{"compound": "3C-SiC (F-43m) with Zn on 6.25% of the C sites (3.0×10²¹ cm⁻³)", "system": "periodic array of neutral dopants, at the undoped r2SCAN lattice, no spin-orbit coupling", "method": "TASK on r2SCAN geometries", "remark": "not checked against measurements; the valence band edge is ill-defined", "theoretical band centre of the majority-spin Zn p impurity band in the band gap above the VBM [eV]": 1.22, "theoretical E_min − E_VBM of the majority-spin Zn p in-gap band [eV]": 0.80, "theoretical top of the majority-spin-channel Zn p defect band in the gap, referenced to the VBM [eV]": 1.66, "occupation of the majority-spin Zn-p level between the VBM and CBM [%]": 100, "on-site Zn contribution to the majority-channel Zn p state in the forbidden gap [%]": 29}